According to MS0, In3P2As (space group Imm2) has a heat of formation of -0.25 eV atom⁻¹. According to PBEsol, MgCd2Zn3O6 (space group P3m1) has a C44 of 22.25 GPa, a ν (Hill average) of 0.390, a polycrystalline longitudinal elastic wave velocity vl of 5.290 km s⁻¹, a transverse sound velocity vt of the polycrystalline aggregate of 2.248 km s⁻¹ and a Debye temperature from elastic constants of 320.7 K. At the PBEsol level, Y2AgC (space group R-3m) shows a softest optical mode frequency at q = 0 (negative if unstable) of 83.20 cm⁻¹. At the r²SCAN+D3(BJ) level, BiInO3 (space group R-3) (remark: doubtful: it includes the strain energy of another functional's geometry) shows a heat of formation of -1.53 eV atom⁻¹. At the M11 level, SrNiF6 (space group R-3m) (at 16 GPa) shows a computed min. direct gap of 9.646 eV. At the r2SCAN level, Mg3BN3 (space group P4/mmm) shows an electron effective mass of 0.30 mₑ. According to HSE06, Ti2Zr4B3C (space group C2) (remark: without LO-TO splitting) has a top zone-centre optical mode of 617 cm⁻¹. According to LDA, LiCuAl2O4 (space group R-3m) (1 + 1 superlattice) has an electron effective mass of 0.54 mₑ. According to SCAN, Ni2CuSi (space group I4/mmm) (remark: doubtful: it includes the strain energy of another functional's geometry) has a heat of formation of -0.36 eV atom⁻¹. According to r2SCAN, Mg2HfZrN4 (space group P2/m) has a lattice parameter a of 5.435 angstrom, a length of lattice vector b of 3.192 angstrom, a c-axis lattice parameter of 5.530 angstrom, a ρ of 6.888 g/cm³, a ⟨dNN⟩ of 2.220 angstrom and a ∠(a, c) of the conventional cell of 109.8 °. At the r²SCAN+D3(BJ) level, Hf3SSe4Te (space group P3m1) (-1% uniaxial strain along [11-20]) shows a near-Fermi-level density of states (DOS, window half-width ≈ 0.2 eV) of 0.154 states/eV per atom, a ΔE vs. the undeformed cell of 0.936 meV per atom and an applied uniaxial stress (σ > 0 for tension) of -1.178 GPa. According to LAK, Na2RuBr6 (space group Fm-3m) has a near-Fermi-level density of states (DOS, window half-width ≈ 0.2 eV) of 0.571 states/eV per atom, a spin polarisation in the vicinity of the Fermi level of -100 % and a highest spin magnetic moment among all atomic sites of 1.474 μ_B. At the r2SCAN level, Ni3Si (space group Pm-3m) shows a lattice parameter a of 3.465 angstrom, a ρ of 8.153 g/cm³, a ⟨dNN⟩ of 2.450 angstrom, a shortest Ni nearest-neighbour distance of 2.450 angstrom and a largest Ni–ligand distance in the first coordination shell of 2.450 angstrom. In experiments on Ni3Si (Pm-3m), a = 3.5 Å (L1_2) and the density is 7.857 g/cm³ (X-ray). At the PET-OMat-S (machine-learned potential) level, CaAu2GeS4 (space group I222) (remark: without LO-TO splitting) shows a top zone-centre optical mode of 357 cm⁻¹. At the r2SCAN level, Mg3V2O8 (space group R-3m) shows a heat of formation of -2.82 eV atom⁻¹. According to HSE12, δ-AuSn (+1% uniaxial strain along [0001]) has a computed band gap Eg of 0.00 eV. Experimentally, unstrained AuSn (B8_1, P63/mmc) has a band gap of 0 eV (a metal, no gap).